Computed values

DFT-r2SCAN run on Dy2Pd2Cd (P4/mbm) finished: centroid of the Dy-projected phonon DOS = 89 cm^-1, centroid of the Pd-projected phonon DOS = 98 cm^-1, centroid of the Cd-projected phonon DOS = 84 cm^-1
r²SCAN+rVV10 run on monoclinic MnPtS4 (C2/m) finished: first moment of the normalized phonon density of states = 245 cm^-1, Debye temperature from the mean phonon frequency = 471 K, maximum phonon gap width Δω_max = 38 cm^-1, ZPE = 45.6 meV per atom, mass-specific isochoric heat capacity at 298 K = 0.348 J/(g K)
r²SCAN+U run on rhombohedral ZnNi3O7 (R-3) finished: centroid of the Zn-projected phonon DOS = 188 cm^-1, centroid of the Ni-projected phonon DOS = 375 cm^-1, centroid of the O-projected phonon DOS = 516 cm^-1
DFT-r2SCAN run on trigonal Na3RhCl6 (trisodium hexachlororhodate) (P-31c) finished: centroid of the Na-projected phonon DOS = 152 cm^-1, centroid of the Rh-projected phonon DOS = 198 cm^-1, centroid of the Cl-projected phonon DOS = 178 cm^-1